[sX-LDA] AgCa2LiBr6 in R3, under uniaxial strain of +4.5% in the [1-100] direction: calculated band gap = 4.32 eV